Simulation summary

When LiTi<sub>2</sub>O<sub>4</sub> (Imma) is calculated with r2SCAN+U, the highest magnetic moment on any atom is 0.56 μ_B, the μ<sub>0M</sub> is 0.00 T and the FM stabilisation energy against the most favourable competing order is -9 meV per magnetic atom. When GdFeB<sub>4</sub> (Cmmm) is calculated with r2SCAN, the highest magnetic moment on any atom is 6.96 μ_B, the μ<sub>0M</sub> is 1.08 T, the abs(P(E<sub>F</sub>)) is 11 % and the FM stabilisation energy against the most favourable competing order is -28 meV per magnetic atom.